Simulation summary

Formula; Symmetry; Method; Result
La2CoNi; P21/m; r2SCAN; "La-5d N(EF) per eV per La atom 0.68; La-4f N(EF) per eV per La atom 0.066; Co-3d N(EF) per eV per Co atom 0.58; Ni-3d N(EF) per eV per Ni atom 0.35"
Ba₃LaFe₂O₉; P3̄m1; HSE06; calculated bandgap Eg for a single spin orientation 2.77 eV
Ag₂ZrTi₂S₆; P3̄1m; r2SCAN; "unsigned quadrupole coupling constant (QCC) of S 5.26 MHz; highest S NQR frequency 2.66 MHz"
CrMoO₄; C2/c; r²SCAN+U; me* 1.90 m_0